Calculated properties

orthorhombic TaMo in Cmmm, no. 65, neutral Mo vacancy defect, 32-atom supercell, Ta-rich conditions by SevenNet-0 (machine-learned potential) -> defect formation energy 2.20 eV
Ruddlesden-Popper Ba2ZrO4 in I4/mmm, neutral Ba vacancy, 35-atom cell, from the pure elements by LDA (remark: doubtful: it includes the strain energy of another functional's geometry) -> defect formation energy 8.33 eV
monoclinic ordered Sn0.25Si0.25Ge0.5 in Pm, no. 6, neutral interstitial Li atom, pure-element reservoirs, 24-atom supercell by WC (remark: doubtful: it includes the strain energy of another functional's geometry) -> defect formation energy -0.09 eV
monoclinic ordered Sn0.25Ge0.75Se0.75Te0.25 in Pm, no. 6, neutral Te vacancy defect, pure-element reservoirs, 32-atom supercell by optB88-vdW (remark: doubtful: it includes the strain energy of another functional's geometry) -> defect formation energy 1.89 eV
cubic Ge3N4 in I-43d, no. 220, neutral N vacancy defect, 28-atom supercell, N-rich conditions by PBEsol -> defect formation energy 2.62 eV
ScHfSi in P63/mmc, neutral Hf vacancy, 36-atom cell, from the pure elements by PBEsol -> defect formation energy 0.12 eV
trigonal ZrTi2N3 in P-3m1, no. 164, neutral Zr vacancy defect, pure-element reservoirs, 24-atom supercell by PET-OMat-S (machine-learned potential) -> defect formation energy 2.72 eV
shandite-type Co3InSnS2, neutral S-on-In antisite, pure-element reservoirs, 28-atom supercell by PET-OMat-S (machine-learned potential) -> defect formation energy 1.18 eV